At the r²SCAN level, an O atom (bonded to 1 In and 2 Ga; 2.55 Å from the defect) at an O vacancy (charge +2; the missing O was bonded to 2 Ga and 3 Zn; nearest metals Zn at 2.1 Å, Ga at 2.2 Å, Zn at 2.4 Å, Zn at 2.4 Å and Ga at 2.8 Å) in low-density a-InGaZnO4 (ρ = 5.53 g/cm³) (remark: not checked against measurements; a learned potential made the glass; includes a lasting rearrangement of the glass; without the cell's charged background, about 0.2 eV higher per unit of positive charge; with the core hole its sign may differ) shows an initial-state O 1s binding-energy shift (relative to its element's mean in the defect-free film) of 0.39 eV and an initial-state O 1s binding-energy shift (relative to the same atom without the defect) of 0.17 eV.